[PBEsol] platinum adatom on molybdenum (110) (remark: the same calculation in r2SCAN+rVV10 missed its lab check on metal adatoms): atomic adsorption energy with respect to the isolated atom (negative means binding) = -6.913 eV
[RPBE] a single Cl adatom on Cu(100) (remark: not checked against measurements): atomic adsorption energy with respect to the isolated atom (negative means binding) = -3.027 eV
[RPBE] individual Cu adatom on top of the second pseudomorphic Cu layer on Ru(0001) (remark: the same calculation in r2SCAN+rVV10 missed its lab check on metal adatoms; the added element's arrangement is assumed): atomic adsorption energy with respect to the isolated atom (negative means binding) = -2.268 eV